{"formula": "CdSrK2Sb2", "sg": "Pmc21, no. 26", "xc": "r2SCAN meta-GGA", "n (E ∥ a)": 3.066, "refractive index nb (E ∥ b)": 2.698, "refractive index for polarisation parallel to the c-axis": 3.029}
{"formula": "InLuO3", "sg": "P63cm, no. 185", "xc": "r2SCAN meta-GGA", "ordinary refractive index": 2.028, "refractive index for polarisation parallel to the c-axis": 2.069}
{"formula": "Wadsley–Roth VNb9O25", "xc": "r2SCAN meta-GGA", "ordinary refractive index": 2.312, "refractive index for polarisation parallel to the c-axis": 2.282}
{"formula": "SeS", "sg": "C2", "xc": "r2SCAN meta-GGA", "refractive index nb (E ∥ b)": 2.273, "refractive index with the optical electric field at polar angle 88° from the z-axis and azimuthal angle 180° from the x-axis": 2.473, "refractive index with the optical electric field at polar angle 2° from the z-axis and azimuthal angle 0° from the x-axis": 2.941}